Calculated properties

r2SCAN predicts that LaAuCdSb₂ (space group P3m1, #156) has a volumetric mass density of 7.678 g/cm³, an average nearest-neighbour interatomic distance of 2.880 angstrom, an a-axis lattice constant of 4.685 angstrom, a lattice parameter c of 7.873 angstrom and an avg. NN distance at the Cd site (4 neighbors) of 2.878 angstrom.

PET-OMAD-S (machine-learned potential) predicts that Sr₄GeTeI₂ (space group P2/m, #10) (remark: without LO-TO splitting) has a highest-frequency Γ mode without LO–TO splitting of 159 cm-1.